DFT results

formula; case; functional; remark; average transverse effective charge Z*_T of Al [e]; average transverse effective charge Z*_T of Hf [e]; average transverse effective charge Z*_T of O [e]
P42/nmc tetragonal HfO2, Al on 6.25% of cation sites, compensating O vacancies on 1.56% of O sites; in-plane lattice fixed to the polar phase's (001) plane at +3% biaxial strain, most stable orientation of this phase, one Hf30Al2O63 special quasirandom structure; r2SCAN+rVV10; the tetragonal cell is distorted, and is tetragonal only on average; 3.12; 5.07; -2.51